DFT results

rSCAN predicts that PbRuO$_3$ in Pm$\bar{3}$m, #221 has a DOS within ~0.2 eV of E$_F$ of 0.276 states/eV per atom, a near-E$_F$ spin polarization of -45.41 % and a largest local spin magnetic moment μ$_{spin}$ of 1.499 μB.